Simulation summary

Q: What does r²SCAN give for AlGeO3 (space group P-31m)?
A: The change of the gap with temperature near 300 K at a fixed lattice, with r2SCAN's phonons is -0.573 meV/K.